Calculations on Ag_Al substitution at the Σ5 (310)[001] STGB in Cu3Au-type Al$_3$Sc (0.95 at/nm² of solute) with DFT-r2SCAN (remark: not checked against measurements) yield a lowest segregation energy relative to the same kind of site in bulk Al$_3$Sc (negative if bound) of -0.55 eV.